Simulation summary

According to r2SCAN+rVV10, GaMe3 adsorbed on hydroxylated tetragonal SrTiO3(001), SrO-ended, with 3.3 OH that bridge two Sr and 3.3 lattice OH per nm² (coverage 0.83 per nm², intact) (remark: the real surface's reconstruction is left out; the surface is metastable, as it has a lower form; a bond of the surface opens) has a shortest bond from adsorbate C to surface Sr of 2.90 Å, a shortest bond from adsorbate Ga to surface O of 1.95 Å and a largest change in Ga-C bond length on adsorption of 0.055 Å.